B2GP-PLYP-D3(BJ)//ωB97X-D3(BJ) run on gaseous Mo(PF3)4, name: tetrakis(trifluorophosphine)molybdenum (remark: not checked against measurements) finished: vertical ionization energy = 9.16 eV, ionization energy (adiabatic) = 8.45 eV, E(neutral) − E(anion) with both at the neutral equilibrium geometry = 1.99 eV, electron affinity (adiabatic) = 2.36 eV, vertical detachment energy of the anion = 2.88 eV
ωB97M-V//PBE0-D3(BJ) run on the gas-phase reaction Y(Me-amd)3 + H2O → Y(OH)(Me-amd)2 + HMe-amd, Me-amd: N,N'-dimethylacetamidinato (remark: not checked against measurements; the saddle lies below the separated products; the reactants first form a complex; the barrier from the reactants' complex may be much higher) finished: enthalpy of activation at 298 K (one step, relative to separated reactants) = -57.8 kJ mol⁻¹, one-step free-energy barrier at T = 298 K and p = 1 bar, measured from the isolated reactants = -8 kJ mol⁻¹, one-step free-energy barrier at T = 500 K and p = 1 bar, measured from the isolated reactants = 27 kJ mol⁻¹, one-step free-energy barrier at T = 700 K and p = 1 bar, measured from the isolated reactants = 61 kJ mol⁻¹
HSE06 hybrid DFT run on monoclinic HfO2 in P21/c, interstitial N, in its lowest form at each charge (remark: not checked against measurements) finished: relaxation volume in charge state +3 with the Fermi level at the valence band maximum = 8.3 Å3, relaxation volume (charge state +3, electron reservoir at the CBM) = 8.5 Å3, rate of change of the formation energy with equibiaxial tensile strain in (001), charge +3, Fermi level at the top of the valence band = -111 meV/%, linear coefficient of E_f(ε) for uniaxial stress in the [100] direction, ε > 0 in tension, charge state +3, ε_F at the VBM = 29 meV/%
PBEsol on r2SCAN geometries run on dititanium nitride in No. 136, solute Pt atoms, Δμ_i ≤ 0 and vacancy E_f ≥ 0 as the only bounds on the rich limits, no limits from other compounds (remark: not checked against measurements) finished: equilibrium activation energy for diffusion by the interstitial mechanism, relative to its most stable site (Ti-rich limit) = 1.80 eV, equilibrium activation energy for diffusion by the interstitial mechanism, relative to its most stable site (N-rich limit) = 3.66 eV
B2GP-PLYP-D3(BJ)//ωB97X-D3(BJ) run on the gas-phase dissociative electron attachment e⁻ + BCl2(acac) → BCl(acac)⁻ + Cl, acac: acetylacetonato (remark: not checked against measurements) finished: reaction threshold energy from thermochemistry at 0 K = 3.00 eV
RPBE on rescaled r2SCAN geometries run on tungsten in No. 229, free-standing wire, 1.28 nm across and running along [110],, 36 atoms/cell (remark: not checked against measurements) finished: per-atom excess energy E_exc vs. bulk (0 K) = 1.097 eV/atom, (E − E_bulk)/A at 0 K (A the nominal surface area) = 3.46 J m-2
RPBE//r2SCAN+rVV10 run on Si(111), with one H on each top Si atom, after replacing 2.6 H per nm² by I, reaction H(surface) + HI(g) → I(surface) + H2(g), 1.15 nm² cell (remark: r2SCAN+rVV10 missed its lab check on metals) finished: mean ΔE_rxn from zero up to this coverage = -0.67 eV, mean energy change of the reaction on going from 0.9 nm⁻² to this coverage = -0.66 eV
DD-PBE0 on HSE06 geometries run on alpha-quartz SiO2 in P3221, B on Si's site next to N on O's site, charge -1, spin 1/2, about C1 symmetry, nucleus: Si with 4 O at 1.58 to 1.63 Å, 3.71 Å from the atom with the most spin finished: spin density integrated over the atom's Voronoi cell = 0.001 electrons
DD-PBE0 on r2SCAN geometries run on additional copper atom in the amorphous La₂Si₂O₇ matrix, q = +2, E_F = E_g/2 above the VBM, average of the lowest-energy sites of all cells (remark: not checked against measurements; a learned potential made the glass) finished: insertion energy relative to an isolated Cu atom = -2.37 eV
r2SCAN meta-GGA run on an extra Cu atom in amorphous Si4O5N2, charge +2, mean over cells' lowest sites (remark: a learned potential made the glass) finished: electrons lost by Cu according to Bader charge analysis = 0.98 e, N↑ − N↓ = 1 μ_B
r2SCAN+rVV10 run on two-layer ZrSe₂ with antiparallel alignment and atomic planes ordered AbC AcB from bottom to top, registry given bottom first, anions in caps, applied E_z = D/ε0 with z pointing up, frozen ions (remark: not checked against measurements) finished: area-normalized OOP electronic polarizability over ε_0 (slope of the potential step ΔV vs. applied field) = 10.34 angstrom
transition-state theory with Eckart tunneling on ωB97M-V//ωB97X-D3(BJ) run on gas-phase insertion WH2Cp2 + SiCl2 → WH(SiHCl2)Cp2 (remark: this method missed its lab check on rates; may be far slower at low pressure) finished: high-pressure-limit log₁₀(reaction efficiency per collision) at 100 °C = -11.6, high-pressure-limit log₁₀(reaction efficiency per collision) at 200 °C = -10.4, high-pressure-limit log₁₀(reaction efficiency per collision) at 300 °C = -9.6, high-pressure-limit log₁₀(reaction efficiency per collision) at 400 °C = -9.0
ωB97X-D3(BJ) run on gaseous Ti(MeCp)I3⁻, doublet, anion of: triiodo(methylcyclopentadienyl)titanium finished: smallest titanium–carbon internuclear separation (central atom to ligand) = 2.309 angstrom, longest centre–ligand distance r_max(Ti–C) = 2.379 angstrom, smallest titanium–iodine internuclear separation (central atom to ligand) = 2.673 angstrom, longest centre–ligand distance r_max(Ti–I) = 2.697 angstrom, narrowest I–Ti–I angle = 98 deg, largest angle subtended at Ti by two I atoms = 106 deg
DD-RSH-CAM run on cubic STO in No. 221, Ta_{Sr} finished: E_ZPL (hole capture, initial charge +2) = 3.80 eV, relaxation energy for hole capture in charge state +2 = 1.12 eV, average phonon energy for hole capture in charge state +2 = 103 meV, classical barrier for nonradiative hole capture in charge state +2 = 1.62 eV, luminescence peak if a centre of charge +2 captures a hole radiatively = 2.68 eV, FWHM at 300 K of the luminescence from hole capture by a centre of charge +2 = 0.81 eV
r2SCAN meta-GGA run on zirconium in No. 194, S solute atom at an Zr lattice site near the I2 SF on (0001) finished: distance between sulfur and its closest atom, for S on the site nearest the fault plane = 2.751 angstrom, shortest bond length of S in the bulk-like region away from the fault = 2.816 angstrom, relaxation volume far from the fault = -13.9 Å3
r2SCAN+rVV10 run on a-Al₂O₃ with a surface OH coverage of 7.2 per nm², reaction O-H* + MoO2Br2 → O-MoO2Br* + HBr at a full inhibitor layer of (dimethylamino)trimethylsilane (bound by SiMe3(NMe2) + H* → SiC3H9* + C2H7N; 2.7 per nm²), less one molecule per cell,, simulation cell cross-section 1.11 nm² (remark: one patch of a glass that a learned potential made; the slab has a lower form) finished: d_TS(H–Br), reacting atoms = 1.68 angstrom, d_TS(Mo–O), reacting atoms = 1.89 angstrom, d_TS(O–H), reacting atoms = 1.23 angstrom, d_TS(Mo–Br), reacting atoms = 3.50 angstrom